Calculations on MgAg2In (Fm-3m) with DFT (r2SCAN) yield a max. phonon frequency of 218 cm⁻¹, a ⟨ω_ph⟩ of 116 cm⁻¹, a Debye temperature from the mean phonon frequency of 223 K, a width of the largest phonon bandgap of 62 cm⁻¹, a ZPE of 21.6 meV atom⁻¹ and a specific heat c_v at 298 K of 0.272 kJ/(kg K).
With hybrid DFT (HSE06), we obtain for CB electrons in hexagonal PrBr3 (P63/m, No. 176) a Seebeck coefficient S at T = 900 K and doping concentration 1e+18 cm⁻³ of -713 uV/K, a Seebeck coefficient S at T = 900 K and doping concentration 1e+19 cm⁻³ of -516 uV/K, a Seebeck coefficient S at T = 900 K and doping concentration 1e+20 cm⁻³ of -324 uV/K and a Seebeck coefficient S at T = 900 K and doping concentration 1e+21 cm⁻³ of -170 uV/K.
With DFT (r2SCAN), we obtain for orthorhombic Mg2GeO4 (Pnma, No. 62) a total (electronic + ionic) dielectric constant of 7.
Calculations on chalcopyrite ZnGeP2 (I-42d) with DFT (r2SCAN) yield a strongest IR peak position of 376 cm⁻¹, an integrated molar absorption coefficient of the strongest IR band of 259 km/mol, a summed IR intensity ΣI_IR of 945 km/mol and a largest ω_LO among the polar modes of 401 cm⁻¹.